First-principles data

Crystal  Case  Method  Remark  Result
Ge(111) covered by 1 ML F (one per top Ge atom)  etch step (*Ge)3GeF + H2O(g) → (*Ge)2GeF(OH) + *GeH (H2O breaking the Ge-Ge back bond), 1.25 nm^2 surface supercell  RPBE//r2SCAN+rVV10  r2SCAN+rVV10 missed its lab check on barriers  E(TS) − E(adsorbed state) 1.94 eV; relative energy of the transition state, with the separated reactants as zero 1.96 eV; activation energy of the reverse reaction 0.87 eV
α-quartz SiO2(10-10) with 7.6 vicinal silanols per nm²  etch step (*O)3SiF + HF(g) → (*O)2SiF2 + *OH (HF breaking the Si-O back bond, with a neighbouring group of the surface as the proton's relay), 1.31 nm² cell  r2SCAN+rVV10  this method missed its lab check on barriers  E_act (adsorbed reactants → TS) 1.71 eV; transition-state energy minus the sum of the isolated reactant energies 0.96 eV; reverse barrier height 1.42 eV
Si0.5Ge0.5(100)(2×1) with two H per dimer (one on each atom)  etch step (*Si)2(*SiH)Ge(OH) + H2O(g) + H2O(g) → (*Si)2Ge(OH)2 + *SiH2 + H2O(g) (H2O breaking the Ge-Si dimer bond, with a second H2O as the proton's relay), Ge center, neighbors before reaction O (1.81 Å), Si (2.40 Å), Si (2.41 Å) and Si (2.46 Å), scission of the 2.46 Å bond, 1.22 nm² cell  rev-vdW-DF2//r2SCAN+rVV10  r2SCAN+rVV10 missed its lab check on barriers; a lower path may exist; one random arrangement of the alloy; the saddle may be that of another motion  E_act (adsorbed reactants → TS) 1.46 eV; transition-state energy minus the sum of the isolated reactant energies 0.56 eV; transition-state energy relative to the adsorbed products 1.11 eV
β-Si3N4(0001) functionalized with 6.0 NH2 and 6.0 NH per square nanometer  reaction N-H* + SnMe4 → N-SnMe3* + CH4 (first ligand exchange), slab area 1.50 nm² per cell  r2SCAN+rVV10  this method missed its lab check on barriers  E_act (adsorbed reactants → TS) 1.84 eV; energy of the activated complex with the isolated reactants taken as zero 1.34 eV; transition-state energy relative to the adsorbed products 2.17 eV; overall energy barrier including desorption (largest rise from any state to a subsequent one) 1.84 eV
amorphous Al2O3 with 7.2 F per nm²  ligand transfer F* + Al(C2H5)3 → C2H5* + AlF(C2H5)2, which hands C2H5 to a top Al atom (originally bonded to 2 O and 2 F), 1.11 nm² cell  r2SCAN+rVV10  this method missed its lab check on barriers; a higher saddle may lie on the way; one patch of a glass that a learned potential made; the surface is metastable, as it has a lower form  E(TS) − E(adsorbed state) 0.59 eV; relative energy of the transition state, with the separated reactants as zero -1.20 eV; ETS − E_products(ads) 0.17 eV
LiF(100)  ligand transfer F* + Hhfac → hfac* + HF, which hands hfac to a top Li atom (originally bonded to 5 F), 1.18 nm^2 surface supercell  HSE06-D3(BJ)//r2SCAN+rVV10  r2SCAN+rVV10 missed its lab check on barriers; a lower path may exist; no saddle was found; the barrier may be largely the molecule's release from another site; the product has a lower form  E(TS) − E(adsorbed state) 1.75 eV